Crystal & Space group & System & Theory & Remark & Surface energy γ [J m-2] & experimental value \\
\hline
rock-salt CsCl & Fm-3m & (110) surface, 14.6 Å film & PBEsol & - & 0.2 & - \\
tetraindium tritelluride (In4Te3) & R-3m & (10-11) face, 3.7 Å thick & r2SCAN & doubtful: it includes the strain energy of another functional's geometry & 0.4 & - \\
CoAl6 & C2/m & (1 0 0) face, 4.3 Å thick & r2SCAN & doubtful: it includes the strain energy of another functional's geometry & 1.3 & - \\
Mo & Im-3m & (001) surface, 9.5 Å film & LDA & doubtful: it includes the strain energy of another functional's geometry & 3.6 & Mo (Im-3m): mean surface energy = 1.96 J/m² (at melting point) \\
Au & Fm-3m & (001) surface, 6.1 Å film & PET-OMAD-S (machine-learned potential) & - & 1.2 & Au (Fm-3m): mean surface energy = 1.41 J/m² (near melting point) \\
Na2LiSn & P63/mmc & (10-10) face, 13.0 Å thick & LDA & doubtful: it includes the strain energy of another functional's geometry & 0.5 & - \\
Ni3Sn2Sb2 & C2/m & (0 0 1) face, 15.4 Å thick & PET-OMat-S (machine-learned potential) & - & 0.7 & - \\
potassium fluoride (KF) & Fm-3m & (1 1 0) face, 5.6 Å thick & PW91 & doubtful: it includes the strain energy of another functional's geometry & 0.4 & - \\
CuP2 & P21/c & (110) surface, 10.6 Å film & PBEsol & - & 0.8 & - \\
Ga2AlNP2 & P3m1 & (11-20) face, 3.6 Å thick & PBEsol & - & 0.5 & - \\
YHg & Pm-3m & (1 1 0) face, 13.0 Å thick & optB88-vdW & doubtful: it includes the strain energy of another functional's geometry & 1.0 & - \\
HfNi2Si2 & I4/mmm & (100) surface, 7.5 Å film & SevenNet-l3i5 (machine-learned potential) & - & 1.7 & - \\